At the GGA-PBEsol level, In at the Σ11 (113)[1-10] symmetric tilt grain boundary in bcc Mo (one solute atom per 0.99 nm²) (remark: only its sign in r2SCAN was checked against measurements) shows a Rice-Wang embrittlement energy per solute atom, signed negative for embrittlers and positive for cohesion enhancers, solute not redistributed after cleavage of -0.89 eV.

At the GGA-PBEsol level, interstitial O at the coincidence interface of Al-terminated θ-CuAl2(001) with Ta-terminated WC-type TaN(0001) (one solute atom per 1.08 nm², matched at 3:15 surface cells, rotated by 15°, TaN strained by 0.1% and -3.7%) (remark: the same calculation in r2SCAN missed its lab check; an idealized interface, with no sites tried inside the TaN; the conductor would break within itself first; the fracture surfaces are metastable) shows a Rice-Wang embrittlement energy per solute atom, signed negative for embrittlers and positive for cohesion enhancers, solute ending up on the CuAl₂ fracture surface of -0.16 eV.

According to GGA-PBEsol, Sb in hcp Ru at the symmetric tilt grain boundary with boundary plane (101̄2) and rotation axis [12̄10] (solute concentration at the boundary of 1 atom/0.69 nm²) (remark: only its sign in r2SCAN was checked against measurements) has a Rice-Wang embrittlement energy per solute atom, signed negative for embrittlers and positive for cohesion enhancers, solute not redistributed after cleavage of -1.00 eV.

At the GGA-PBEsol level, a Ru_Si substitutional defect at the Σ5 (310)[001] symmetric tilt GB in NiSi₂ (fluorite) (solute concentration at the boundary of 1 atom/0.92 nm²) (remark: not checked against measurements; may depend strongly on the coverage; the fracture surfaces are metastable; the cut leaves faces that lie above the crystal's plain ones) shows a Rice-Wang embrittlement energy per solute atom, signed negative for embrittlers and positive for cohesion enhancers, solute not redistributed after cleavage of 1.20 eV.

According to GGA-PBEsol, P (Si site) at the Si-term. CoSi₂(111)/Si-term. 3C-SiC(111) coincidence interface (A = 1.10 nm² per solute, coincidence lattice of 9:13 surface meshes, azimuthal rotation 13.9°, SiC strained by 1.5% and 1.5%) (remark: the same calculation in r2SCAN missed its lab check; an idealized interface, with no sites tried inside the SiC) has a Rice-Wang embrittlement energy per solute atom, signed negative for embrittlers and positive for cohesion enhancers, solute ending up on the CoSi₂ fracture surface of -0.19 eV.

According to r²SCAN, Zn at the coincidence interface of Rh(111) with N-terminated WC-type TaN(0001) (one solute atom per 1.00 nm², matched at 16:13 surface cells, rotated by 13.9°, TaN strained by 1.5% and 1.5%) (remark: this method missed its lab check; an idealized interface, with no sites tried inside the TaN; the host has moments that may be an artifact; the fracture surfaces are metastable) has a solute-induced change in the work of separation per solute atom in the Rice-Wang model, solute on the Rh side after fracture (negative = embrittling) of -0.13 eV and an areal change in interface separation energy caused by the solute, solute left on the Rh surface of -0.02 J/m2.